DFT results

Compound & System & Functional & Remark & Result \\
\hline
bare (010) surface of NiSi (space group Pnma, b < a and b < c) & Cl atom (bonded to Al, and to Ni of the surface) of intact adsorbed AlCl3, coverage 0.89 per nm² & r²SCAN+rVV10 & the thin slab distorts; the surface is metastable, as it has a lower form & bond length Cl-Al 2.21 Å; bond length Cl-Ni (to the surface) 2.38 Å; height above the adsorbate-free surface's top heavy atom 2.3 Å \\
Ir(111), with a quarter layer of O in fcc hollows (2×2) & Cl atom (in AlCl2; bonded to Al, and to Ir of the surface) of reacted AlMeCl2 (split into AlCl2 (on Ir and O) and CH3 (on O)), coverage 0.98 per nm² & r²SCAN+rVV10 & other products may be lower & bond length Cl-Al 2.25 Å; bond length Cl-Ir (to the surface) 2.46 Å; height above the adsorbate-free surface's top heavy atom 1.3 Å \\
Mo(110)-(2×1) with 0.5 ML of O in threefold hollow sites & Cl atom (bonded to Al, and to Mo of the surface; one of 2 alike) of intact adsorbed AlCl3, coverage 0.89 per nm² & r²SCAN+rVV10 & at best metastable, as a reacted form is lower & bond length Cl-Al 2.20 Å; bond length Cl-Mo (to the surface) 2.68 Å; height above the adsorbate-free surface's top heavy atom 1.6 Å \\
clean (110)-oriented NiAl surface & Cl atom (bonded to Al and Ni of the surface) of reacted WCl6 (split into Cl4W (on Al and Ni) and 2 × Cl (on Al and Ni)), coverage 1.08 per nm² & r²SCAN+rVV10 & other products may be lower & bond length Cl-Al (to the surface) 2.28 Å; bond length Cl-Ni (to the surface) 2.35 Å; height above the adsorbate-free surface's top heavy atom 1.8 Å \\
clean (110)-oriented RuAl surface & Cl atom (bonded to Al and 2 Ru of the surface) of reacted AlMe2Cl (split into C2H6Al (on Ru) and Cl (on Al and Ru)), coverage 1.00 per nm² & r²SCAN+rVV10 & other products may be lower & bond length Cl-Al (to the surface) 2.46 Å; shortest bond length Cl-Ru (to the surface) 2.49 Å; longest bond length Cl-Ru (to the surface) 2.51 Å; height above the adsorbate-free surface's top heavy atom 1.9 Å \\
AlN(0001) with 75% F coverage relative to the top-layer Al sites & Cl atom (bonded to Al of the surface) of reacted SiCl4 (split into Cl3Si (on F) and Cl (on Al)), coverage 1.00 per nm² & r²SCAN+rVV10 & the slab has an unscreened polarization field; other products may be lower & bond length Cl-Al (to the surface) 2.30 Å; height above the adsorbate-free surface's top heavy atom 0.1 Å \\